Calculated properties

Compound	Symmetry	Case	Theory	Remark	Result
rutile GeO$_2$	-	Ge-site vacancy complexed with an As atom occupying a Ge lattice site, charge -2, spin 1/2, about C1 symmetry, nucleus: O with 3 Ge at 1.87 to 1.91 Å, 2.67 Å from the atom with the most spin	r2SCAN on HSE06 geometries	in a test radical the isotropic part was over 25% off the all-electron value	a$_{iso}$(¹⁷O) -3.00 MHz; ¹⁷O anisotropic HFCC A$_{aniso}$ (A∥ = A$_{iso}$ + 2A_aniso) -4.25 MHz
substrate-free Hf$_{0.5}$Zr$_{0.5}$O$_2$ film with a thickness of 6 cation layers, cut parallel to the (001) plane of the polar Pca21 crystal	-	polar axis: c, cation order: alternating Hf/Zr planes, cell: 1×2 (53 Å²), adsorbates per cell: 1 OH⁻ (positive face) and 1 H⁺ (negative face)	PBEsol on r2SCAN+rVV10 geometries	not checked against measurements; includes the effect of the field from its faces' net charge; rough, as the bare film leaves this phase	total-energy change per pair of compensating surface charges, relative to the bare film, with H$_2$O consumed (negative if favored) 0.060 eV
amorphous gallium zinc oxide with an atomic Ga:Zn ratio of 2:1	-	O atom (neighbours Ga at 1.84 Å (which has 4 O), Ga at 1.90 Å (4 O), Ga at 1.90 Å (5 O)), pristine structure from quench run 7, 1 eV line broadening, absolute energy scale set by the measured peak of ZnO	LAK with a full core hole on r2SCAN geometries	not checked against measurements; a learned potential made the glass	O K-edge absorption intensity at the top of peak 1 of 4 (as a cross section) 1.03 Mb; absolute height of the 2nd of 4 peaks in the oxygen K-edge absorption spectrum 0.98 Mb; absolute height of the 3rd of 4 oxygen K-edge absorption peaks 0.64 Mb; O K-edge XAS peak cross-section (peak 4 of 4) 0.50 Mb
monoclinic ZrO$_2$	P2$_1$/c	N atom occupying an O lattice site complexed with a F atom occupying an O lattice site, charge +1, spin 1/2, on the O site with 3 Zr at a mean 2.09 Å and the O site with 3 Zr at a mean 2.09 Å, about C1 symmetry, nucleus: Zr with 5 O at 2.05 to 2.22 Å, 1 N at 2.13 Å and 1 F at 2.35 Å, 2.13 Å from the atom with the most spin	HSE06	this charge is never the stable one; the isotropic part lacks core polarization	⁹¹Zr anisotropic hyperfine coupling constant b (A∥ = a + 2b) -0.80 MHz
hydroxylated hexagonal (wurtzite) ZnO(10-10) with terminal OH at 3.0, bridging OH at 3.0 and H$_2$O at 3.0 per nm²	-	surface O atom (bonded to H and Zn, and to Sn of the adsorbate; donating an H bond to O; 0.1 Å below the adsorbate-free surface's top heavy atom; one of 2 alike) beside the adsorbed product of the step O-H* + Sn(NMe2)4 → O-Sn(NMe2)3* + HNMe2, adsorbate coverage of 0.75 per nm²	r2SCAN ΔSCF on r2SCAN+rVV10 geometries	its lab check passed, but had no case like this; the product may have lower forms	BE(O 1s) relative to E$_{vac}$ of the surface prior to adsorption (single-line experimental calibration) 535.91 eV; E$_B$(O 1s) − E$_B$(substrate O 1s) 0.96 eV; initial-state O 1s chemical shift referenced to the substrate signal 0.18 eV; O 1s final-state shift vs. the substrate line 0.78 eV
acac adsorbed on Rh(100)	-	acac: acetylacetonate	optB88-vdW//rev-vdW-DF2	the same calculation in rev-vdW-DF2 missed its lab check	formation energy taking CH$_4$(g), H$_2$O(g) and H$_2$(g) as reference states 3.61 eV
surface reaction HCOOH(ads) → COOH(ads) + H(ads) on Cp-covered Ru(0001) (1.3 Cp nm⁻²)	-	supercell area of 1.59 nm²	rev-vdW-DF2	this method missed its lab check on clean surfaces' barriers	activation barrier relative to the adsorbed reactant 0.26 eV; reverse activation barrier from the separately adsorbed products 1.11 eV
gaseous Rh(NMe2)2	-	name: bis(dimethylamido)rhodium	CCSD(T)//ωB97X-D3(BJ)	not checked against measurements	IE_v 7.09 eV
second saddle point on the path by which water, aided by NH$_3$, cleaves the Ge–Si bond of the SiGe model compound GeH(SiH$_3$)$_2$-SiH$_3$ in aqueous solution	-	3 further explicit waters, etchant at 1 mol/L, direct path with no adduct; at this point: H transfer	B3LYP-D4/C-PCM	-	length of the Ge–Si bond to the leaving group 4.101 Å; abs(ν$_{imag}$) 1158 cm⁻¹
S diffusion along the coincidence interface of Rh(111) with TiN(001)	-	16:11 lattice match, 4.3° rotation, strains of 2.4% and -0.8% in TiN	RPBE	the same calculation in r2SCAN missed its lab check; an idealized interface	migration barrier of the S_Rh–V_Rh complex in the [-101] direction 1.07 eV; migration barrier of the S_Rh–V_Rh complex in the [1-21] direction 1.07 eV; sulfur interstitial or interstitialcy migration barrier in the [-101] direction 1.26 eV; sulfur interstitial or interstitialcy migration barrier in the [1-21] direction 1.26 eV
cubic Al1 Ni1	Pm-3m	Ir diffusion via vacancies, substituting for Ni, as a complex with a vacant Ni site	r2SCAN	-	transition-state iridium magnetic moment 0 μ_B; V$_{rel}$ (saddle point) 4.9 Å3; minimum Ir-Al distance at the transition state 2.44 Å; minimum Ir-Ni distance at the transition state 2.51 Å
Mo(acac)3* -> Mo(CH$_3$C(O)CC(CH$_3$)O)(acac)2* + H* on Mo(110), Al precoverage 14.3 per nm²	-	1.75 nm² cell, acac: acetylacetonate	rev-vdW-DF2	this method missed its lab check on clean surfaces' barriers	apparent activation barrier, referenced to the gas-phase reactant -0.95 eV
a free-standing (100) film of 6 cation layers cut from polar orthorhombic (Pca21) HfO2	-	polar axis c, 1×2 cell, bare, doped with 1 N for O and 1 F for O per 51 Å² cell, dopants in the outermost cation layer	one-shot HSE06 on r2SCAN+rVV10 orbitals and geometries	the same calculation in r2SCAN+rVV10 missed its lab check; the doped film is only metastable with the dopants in the middle	segregation energy (mid-slab reference, negative values favourable) -0.957 eV per N
an extra Ta atom in amorphous Ta40W35Si25	-	relaxed from the largest voids, mean over sites	PBEsol on r2SCAN geometries	the same calculation in r2SCAN missed its lab check; a learned potential made the glass; other atoms move most in some hops; some hops don't start from their lowest state; the glass settled further at some sites; an estimate, as the glass settled further at some sites; single hops understate the barrier to diffusion	solution energy at the easiest hop's saddle against bulk Ta 2.65 eV
cubic Ga1 P1	F-43m	V_Ga at the P core of the 90° Lomer dislocation, Burgers vector 1/2⟨110⟩, line along ⟨110⟩, glide plane (001), core structure: 5/7 ring, one defect per 15.4 Å of line	HSE06 on r2SCAN geometries	not checked against measurements; includes the potential of a charged line, which depends on the cell; the crystal between the cell's cores is strongly sheared	Fermi level above the bulk VBM at which the defect at the core changes between charge states -1 and -3 1.25 eV
uncovered (111) face of copper	-	C atom (bonded to 3 H and N; one of 2 alike) of intact adsorbed AlH3(NEtMe2), adsorbate coverage of 1.14 per nm²	r2SCAN on r2SCAN+rVV10 geometries	at best metastable, as a reacted form is lower	net Bader charge of the carbon atom in the ground state 0.34 e
hawleyite (CdS)	-	Au atom occupying a Cd lattice site	DD-RSH-CAM	spin-orbit coupling matters here, and is left out; less sure for a partly filled d or f shell; this method missed its lab check	(0/2+) transition level above the valence band 0.66 eV; (0/2+) transition level below the conduction band 2.02 eV; (-/0) acceptor level above the valence band 1.22 eV; (-/0) acceptor level below the conduction band 1.46 eV
gaseous MnCp(C2H4)(CO)2	-	name: dicarbonyl(cyclopentadienyl)(ethylene)manganese	G0W0@ωB97X-D3(BJ)//ωB97X-D3(BJ)	not checked against measurements	ionisation energy of occupied level 19, counted from the highest, degenerate levels grouped 19.4 eV; ionisation energy of occupied level 20, counted from the highest, degenerate levels grouped 22.9 eV; ionisation energy of occupied level 21, counted from the highest, degenerate levels grouped 24.0 eV; ionisation energy of occupied level 22, counted from the highest, degenerate levels grouped 27.4 eV; ionisation energy of occupied level 23, counted from the highest, degenerate levels grouped 33.8 eV
hydroxylated alpha-Al$_2$O$_3$ (0001) carrying 15.3 × 10¹⁴ bridging OH/cm²	-	band of the C-C stretch of CH3 bonded to C (mixed with the C-C stretch of CH2 bonded to C and Si; one mode per cell) at the reacting site after the step O-H* + Si(nPr)Cl3 → O-Si(nPr)Cl2* + HCl, 1.4 nm² surface cell	PBEsol	not checked against measurements; the product may have lower forms; rough, from few k-points	per-cell infrared absorption intensity summed over x and y in the surface plane 6.8 km/mol
antiferrodistortive SrTiO$_3$	-	Au atom occupying a Ti lattice site, charge -2, spin 1/2, about C1 symmetry, nucleus: Ti with 6 O at 1.82 to 2.07 Å, 3.9 Å from the atom with the most spin	r2SCAN on HSE06 geometries	not checked against measurements; this charge is never the stable one; some of the distortion may be the host's own	⁴⁷Ti quadrupolar coupling constant -22.5 MHz
low-density a-InGaZnO$_4$ (5.24 g/cm³) with interstitial H	-	realization no. 5 of the 168-atom cell	HSE06 + transition-state theory with r2SCAN prefactors	a learned potential made the glass; the activation energy is too high, to judge by measurements	base-10 logarithm of the defect diffusivity in cm²/s at 100 °C in the +1 charge state -14.8; base-10 logarithm of the defect diffusivity in cm²/s at 200 °C in the +1 charge state -12.0; base-10 logarithm of the defect diffusivity in cm²/s at 300 °C in the +1 charge state -10.3; base-10 logarithm of the defect diffusivity in cm²/s at 400 °C in the +1 charge state -9.1
aqueous oxidation of the Si-H bond of SiH-H on an edge of a ten-atom cage cut from silicon and capped with H, as on a (100) face (a cluster model of silicon) by H2O2 with F⁻	-	multi-step oxidation pathway, 3 extra explicit waters, 1 mol L⁻¹ pre-associated etchant	ωB97M-V/C-PCM//B3LYP-D4	this method missed its lab check	free energy of activation ΔG$_{act}$ (25 °C, max. rise from reactants or any prior minimum) 122.5 kJ/mol; common logarithm of the transition-state theory (TST) rate per bond per second with 1 molar pre-associated etchant at 25 °C -8.7
adjacent Re_Mo–O_Te complex in free-standing monolayer 2H-MoTe$_2$	-	-	r2SCAN+rVV10	a lower bound, as the guest's own compounds aren't counted; not checked against measurements	neutral formation energy E$_{form}$ (Mo-rich, hcp Re reference for Re, gas-phase O$_2$ reference for O) -0.63 eV; neutral formation energy E$_{form}$ (Te-rich, hcp Re reference for Re, gas-phase O$_2$ reference for O) -0.96 eV
ZrN(100) surface carrying 14.3 adsorbed bromine atoms per nm², with no adsorbates beforehand	-	reaction 1/2 Br2(g) → Br(surface), 0.84 nm² supercell	r2SCAN+rVV10	not checked against measurements; a rebuilt layer, which a real surface needn't reach; its electronic state is in doubt	average ΔE of reaction over the coverage range from zero to the present coverage -2.03 eV; mean differential reaction energy over the coverage step from 9.5 per nm² to this coverage -1.19 eV
near-interface oxygen vacancy in a-HfO$_2$/a-Al$_2$O$_3$	-	a-Al$_2$O$_3$ side, 0.1 Å from interface 1, local coordination 1 Al + 2 Hf	HSE06	one site in one model; one charge is only metastable; the glass itself may hold the carrier; the defect moves or rebonds away from this site; a nearby site is lower; a lower state of another sort isn't counted; a lower structure may be missing; this method missed its lab check	+2/+1 CTL referenced to the VBM of amorphous HfO$_2$ 5.86 eV; CTL (+2/+1) depth below the a-HfO$_2$ CBM -0.31 eV; +2/+1 CTL referenced to the VBM of amorphous Al$_2$O$_3$ 6.01 eV; CTL (+2/+1) depth below the a-Al$_2$O$_3$ CBM -0.57 eV
reaction in which HCl cleaves the Zr–N bond of ZrF$_3$-NH$_2$, a model fragment of an oxidised zirconium nitride surface, in an aqueous medium	-	1 M pre-complexed etchant, +3 explicit H2O, new metal-ligand bond forms first	ωB97M-V/SMD//B3LYP-D4	this method missed its lab check; the change with temperature is unreliable; the metal has fewer neighbors than in many solids, so may react far more easily than its film; the metal may hold too few waters; ωB97M-V's barriers on metals are below measured ones	free energy of activation ΔG$_{act}$ (80 °C, max. rise from reactants or any prior minimum) 45.2 kJ/mol; common logarithm of the transition-state theory (TST) rate per bond per second with 1 molar pre-associated etchant at 80 °C 6.2
amorphous indium gallium zinc oxide with an atomic ratio of In:Ga:Zn = 2:3:1	-	Ga atom (bonded to 6 O; to 5 O without the defect; 2.54 Å from the defect) at interstitial H (charge +1; as a hydroxyl; nearest metals Ga at 2.5 Å, Zn at 2.6 Å, Zn at 2.8 Å, In at 2.9 Å and In at 2.9 Å)	r2SCAN	not checked against measurements; a learned potential made the glass; without the cell's charged background, about 0.2 eV higher per unit of positive charge; with the core hole its sign may differ	initial-state contribution to the Ga 1s binding energy shift from the average over Ga atoms in the defect-free film 0.20 eV; initial-state gallium 1s core-electron binding energy minus that of the same atom without the defect 0.29 eV
wurtzite AlN	P63mc	Be on Al's site next to Hf on Al's site, charge -1, spin 1/2, about C1 symmetry, nucleus: Al with 4 N at 1.87 to 1.90 Å, 5.36 Å from the atom with the most spin	HSE06	-	e²qQ/h of ²⁷Al 2.42 MHz; EFG asymmetry parameter η 0.66; integrated spin magnetization in the atom's Voronoi volume 0.006 electrons; s contribution to the site's PAW-sphere spin magnetisation 0.002 electrons; p-orbital spin population in the atom's PAW sphere 0.002 electrons; d contribution to the site's PAW-sphere spin magnetisation 0.001 electrons
Ba-doped m-Hf$_{0.5}$Zr$_{0.5}$O$_2$ (P21/c), 6.25 cat% Ba, with 3.12% compensating O vacancies	-	Hf$_{15}$Zr$_{15}$Ba$_2$O$_{62}$ SQS supercell, one configuration, matched to the polar phase's (111) plane at -2% biaxial strain, own lowest-energy orientation	r2SCAN	not checked against measurements	total energy relative to the ferroelectric orthorhombic (Pca2_1) film 22.5 meV per formula unit
anatase TiO$_2$	-	Sc atom occupying a Ti lattice site, M$_{tot}$ = 1 μ_B at q = 0, M$_{tot}$ = 0 μ_B at q = -1	HISS	the same atoms are lower as another defect; such values missed their lab check	reorganization energy in charge state 0, from the optimized geometry of charge state -1 1.54 eV; HR factor, q = 0, starting at the q = -1 geometry 34; effective vibrational energy ħΩ of the charge 0 state along the 0/-1 configuration coordinate 41 meV; reorganization energy in charge state -1, from the optimized geometry of charge state 0 1.68 eV; HR factor, q = -1, starting at the q = 0 geometry 35; effective vibrational energy ħΩ of the charge -1 state along the 0/-1 configuration coordinate 44 meV
the reaction SiHCl3* → SiCl3* + H* on Ni/Si-terminated NiSi(111) precovered with 0.6 iPr-dad per nm²	-	1.54 nm² cell, iPr-dad: 1,4-diisopropyl-1,4-diazabutadiene	harmonic transition-state theory on r2SCAN+rVV10//rev-vdW-DF2	the same calculation in rev-vdW-DF2 missed its lab check on clean surfaces' barriers; may be too fast, as any rise to the separated fragments isn't counted	base-10 logarithm of the forward reaction rate constant in s⁻¹ at 200 °C 9.4; base-10 logarithm of the forward reaction rate constant in s⁻¹ at 300 °C 9.8; base-10 logarithm of the forward reaction rate constant in s⁻¹ at 400 °C 10.1; log10(s$_r$) at 300 °C, with s$_r$ the reactive sticking coefficient without blocking by the layer -1.9
cubic Y$_2$O$_3$	-	Ge atom occupying an Y lattice site complexed with a Ge atom occupying an Y lattice site, charge -1, spin 1/2, on the Y site with 6 O at a mean 2.28 Å and the Y site with 6 O at a mean 2.28 Å, about C1 symmetry, nucleus: Ge with 3 O at 1.78 to 1.87 Å, part of the defect and with the most spin	HSE06	this charge is never the stable one; the isotropic part lacks core polarization	⁷³Ge hyperfine principal value A$_1$ (ordered by increasing magnitude) -770 MHz; ⁷³Ge hyperfine principal value A$_2$ (ordered by magnitude) -771 MHz; largest-magnitude principal value of the ⁷³Ge hyperfine tensor -827 MHz